Calculated properties

acid–base equilibrium [Fe(NH₂OH)(H₂O)₅]²⁺ ⇌ H⁺ + [Fe(NH₂OH)(OH)(H₂O)₄]⁺ in aqueous medium, ligand, in any protonation state: hydroxylamine; r²SCAN-D4/SMD//B3LYP-D4 with 12 explicit outer waters (remark: the same calculation in ωB97M-V/SMD missed its lab check; the method's mean absolute error on like measurements is 2.6 log units); acid dissociation exponent at 25 °C: 7.8